| Crystal | Space group | Case | Functional | Calculated energy band gap [eV] | experiment |
|---|---|---|---|---|---|
| Al2B2Co3 | No. 65 | - | HSE06 | 0.0 | - |
| TlCrO2Cl2 | Pmm2 | spins ferromagnetic | PBE0 | 3.3 | - |
| As4BCs6Ga | No. 5 | - | r2SCAN | 1.7 | - |
| BaO3Ta | No. 221 | - | HSE06 | 0.0 | - |
| Ti2ZnN | P63/mmc | - | HSE06 | 0.0 | - |
| scheelite-type YVO4 | I41/a | +2.4% biaxial strain in the (100) plane, other dimensions held | RS-DDH | 4.8 | unstrained YVO4 (I41/amd): band gap 3.5 eV |
| CdCu4S5 | No. 82 | same cell size and shape as MnCu4S5 | HSE06 | 0.0 | - |
| Ag3F3O3Te | No. 146 | - | evGW0@r2SCAN | 2.1 | - |